Computed values

PtNiGe2(100) slab (Pmn21), slab thickness = 7.2 Å / WC (remark: doubtful: it includes the strain energy of another functional's geometry) / surface energy 1.49 J/m²
Hf4AuCu(100) slab (C2/m), slab thickness = 11.4 Å / PET-OMAD-S (machine-learned potential) / surface energy 2.42 J/m²
Co2ZrSi2(100) slab (I4/mmm), slab thickness = 3.7 Å / LDA (remark: doubtful: it includes the strain energy of another functional's geometry) / surface energy 2.80 J/m²
HfTa4C5 (tetratantalum hafnium pentacarbide) (C2/m), (100) facet, slab thickness = 9.1 Å / PET-MAD-S 1.6 (machine-learned potential) / surface energy 3.76 J/m²
face-centered cubic zirconium(001) slab, slab thickness = 6.7 Å / MS2 (remark: doubtful: it includes the strain energy of another functional's geometry) / surface energy 1.60 J/m² [lab value: Zr (α (hcp), P63/mmc): mean surface energy = 1.9 J/m²]
L11 PtPd (R-3m), (11-20) surface, 8.2 Å film / PBE (remark: doubtful: it includes the strain energy of another functional's geometry) / surface energy 1.79 J/m²
trigonal Te (P3121), (0001) surface, 4.0 Å film / PBE (remark: doubtful: it includes the strain energy of another functional's geometry) / surface energy 0.51 J/m²
In2GaAlP4 (Cm), (010) surface, 6.0 Å film / MACE-MPA-0 (machine-learned potential) / surface energy 0.57 J/m²
TiMoC (I-4m2), (100) surface, 6.3 Å film / r²SCAN / surface energy 2.23 J/m²
K (potassium) (Im-3m), (111) facet, slab thickness = 16.8 Å / PBE+D2 (remark: doubtful: it includes the strain energy of another functional's geometry) / surface energy 0.15 J/m² [lab value: K (bcc, Im-3m): mean surface energy = 0.149 J/m²]
ZrO2 (P42/nmc), (100) surface, 9.0 Å film / PBEsol / surface energy 1.53 J/m² [lab value: ZrO2 (tetragonal, P42/nmc): mean surface energy = 0.9 J/m² (powder, nanostructure, surface enthalpy, nanocrystalline, area from XRD crystallite size, oxide melt solution calorimetry)]
GaAlP2(11-20) slab (P3m1), slab thickness = 11.7 Å / PBE / surface energy 0.73 J/m²
Ta3MoCo2(110) slab (Fmm2), slab thickness = 6.4 Å / MACE-MPA-0 (machine-learned potential) / surface energy 2.60 J/m²
TiSnO4 (Cmmm), (010) surface, 10.0 Å film / MACE-MPA-0 (machine-learned potential) / surface energy 0.83 J/m²
wurtzite GaN (P63mc), (11-20) surface, 4.8 Å film / Stillinger-Weber (force field) / surface energy 2.42 J/m²
B27-titanium monoboride(001) slab, slab thickness = 4.5 Å / PBE (remark: doubtful: it includes the strain energy of another functional's geometry) / surface energy 3.19 J/m²
Cu2SnBi (P-6m2), (11-20) surface, 4.2 Å film / optB88-vdW / surface energy 0.77 J/m²
Ti4CoAlN2(11-20) slab (P-6m2), slab thickness = 4.4 Å / PET-OMat-S (machine-learned potential) / surface energy 2.17 J/m²
WZ indium phosphide(11-20) slab, slab thickness = 4.2 Å / PBE / surface energy 0.44 J/m² [lab value: InP (F-43m): surface energy = 0.86 J/m² (single crystal, (110) face, indentation bend fracture)]
vacancy-ordered double perovskite potassium hexabromoplatinate(IV) (Fm-3m), (111) facet, slab thickness = 12.2 Å / PW91 (remark: doubtful: it includes the strain energy of another functional's geometry) / surface energy 0.06 J/m²
AgGaSeTe(010) slab (Cm), slab thickness = 5.9 Å / r²SCAN+rVV10 (remark: doubtful: it includes the strain energy of another functional's geometry) / surface energy 0.68 J/m²
CuNiAl(100) slab (I4mm), slab thickness = 7.4 Å / PBEsol (remark: doubtful: it includes the strain energy of another functional's geometry) / surface energy 2.15 J/m²
TaNbN2(11-20) slab (P-6m2), slab thickness = 8.8 Å / SevenNet-0 (machine-learned potential) / surface energy 2.02 J/m²
2H-aluminum phosphide(10-10) slab, slab thickness = 10.0 Å / PET-MAD-S 1.6+D3(BJ) (machine-learned potential) / surface energy 1.05 J/m²
NiS (nickel(II) sulfide) (Fm-3m), (001) facet, slab thickness = 11.6 Å / PBEsol / surface energy 0.53 J/m²
CoNiAl2(001) slab (P21), slab thickness = 9.1 Å / r²SCAN / surface energy 2.71 J/m²
CoPd(10-10) slab (R-3m), slab thickness = 6.2 Å / r²SCAN+rVV10 (remark: doubtful: it includes the strain energy of another functional's geometry) / surface energy 1.97 J/m²
CoWP(001) slab (Pnma), slab thickness = 10.0 Å / PBEsol / surface energy 2.80 J/m²
Ag2CuAl2(001) slab (C2/m), slab thickness = 9.3 Å / PET-OMat-S (machine-learned potential) / surface energy 0.96 J/m²
ZrTiC2(010) slab (Pmmn), slab thickness = 9.1 Å / PBE / surface energy 1.51 J/m²
RhCo(11-20) slab (R-3m), slab thickness = 7.8 Å / PET-OMat-S (machine-learned potential) / surface energy 2.26 J/m²
La2Al2I(11-20) slab (P63/mmc), slab thickness = 6.5 Å / r²SCAN+SOC (remark: doubtful: it includes the strain energy of another functional's geometry) / surface energy 0.93 J/m²